Computed values

1. ZrNiIr in Imma, No. 74: r²SCAN (remark: doubtful: the cell and its end members may not have kept one structure) ZrNi<sub>2</sub>–ZrIr<sub>2</sub> mixing energy (Fd-3m endmembers as reference) -105.6 meV atom⁻¹